Calculated properties

Formula & Symmetry & System & Theory & Remark & Result \\
\hline
tetragonal VNbO₄ & P4̄2₁m & ferromagnetic (100) planes stacked antiferromagnetically & DFT-PBEsol & - & largest spin moment on one atom 1.344 μB; energy relative to the ferromagnetic start 151.5 meV per V atom \\
Ti3V2N5 & Immm & - & DFT-PBEsol & - & density of states within about 0.2 eV of the Fermi level 0.612 states/eV per atom \\
L21 AuAgZn₂ & - & using the AuCuZn₂ cell parameters & DFT-PBE & - & density of states within about 0.2 eV of the Fermi level 0.229 states/eV per atom; mean Fermi velocity 14.52 10⁵ m/s \\
monoclinic Sn₄SSe₇ & C2 & - & DFT (LDA) & doubtful: it relaxed to a cell whose proportions differ from the given one's by over 8% & mean electron effective mass 0.14 m_e \\